Task: estimate the r2SCAN+rVV10 result for BaPdS2 (Cmcm).
Answer: lowest optical vibration at Γ 56 cm⁻¹, highest vibration at Γ, with the longitudinal shift 341 cm⁻¹ and mean frequency of the polar vibrations 65 cm⁻¹

Task: estimate the r2SCAN result for Ti4CN3 (Pm-3m).
Answer: volume 9.6 Å³/atom

Task: estimate the r2SCAN result for InCsSiS4 (I222).
Answer: density 2.94 g/cm³, energy above competing phases 21 meV/atom and cohesive energy 3.84 eV/atom

Q: What does r2SCAN+rVV10 give for BeMg2Cl6 (C2)?
A: The density is 2.43 g/cm³ and the cohesive energy is 3.70 eV/atom.